Computed values

In2B2P3As [No. 160] by LDA -> heat of formation 0.16 eV atom⁻¹